Simulation summary

r2SCAN+D3(BJ) predicts that Ra2AsPH2 [Pm, #6] (remark: doubtful: it includes the strain energy of another functional's geometry) has an alloy formation enthalpy from the R3m parent compounds RaAsH and RaPH of 2.364 meV per atom.